First-principles data

Calculations on BaCa2S3 (P-3m1) with PET-OMat-S (machine-learned potential) yield a lowest zone-center optical phonon frequency (negative if imaginary) of 83.21 cm^-1. With r²SCAN, we obtain for orthorhombic PtCoPAs (Pmm2, #25) (fixed CoNiPAs cell) a calculated bandgap of 0.0 eV. Calculations on AuIn3 (C2/m) with GGA-PBEsol yield a shortest In–X distance (X in the first shell) of 2.797 Å and a maximum distance from In to its first-shell neighbors of 3.576 Å. Calculations on orthorhombic NbFePb2O6 (Amm2, #38) with rSCAN (remark: doubtful: it includes the strain energy of another functional's geometry) yield a ΔH_f of -2.0 eV per atom. With GGA-PBEsol, we obtain for NbW5 (Cmmm) a ΔH_f of 0.0 eV per atom. Calculations on tetragonal VTiO4 (I-4m2, #119) with PET-OMat-S (machine-learned potential) yield a cell volume per atom of 12 A^3/atom. With r²SCAN, we obtain for rhombohedral Sc2CO (R-3m, #166) (+1.6% biaxial strain parallel to (0001), zero out-of-plane strain) an E_strain of 7.898 meV/atom and a mean biaxial stress (tension positive) of 6.708 GPa. With GGA-PBEsol, we obtain for orthorhombic TiWO4 (Cmmm, #65) (+2.4% [010] uniaxial strain) a maximum distance from W to its first-shell neighbors of 2.031 Å and an average transverse strain of -0.399 %.